When Cs6PtSeI2 (P4mm) is calculated with HSE06, the theoretical bandgap is 2.45 eV. When ZrTa3N2 (P4mm) (no spin) is calculated with r²SCAN, the E_form is -1.00 eV per atom. We ran r2SCAN+rVV10 on RbEuO2 (R-3m) and found that its density is 6.32 g/cm3, its energy above the convex hull of competing phases is -156 meV/atom and its cohesion energy is 4.82 eV per atom. We ran r²SCAN on Mn3Ni4Al (P4/mmm) and found that its shear modulus μ is 73 GPa and its E is 190 GPa.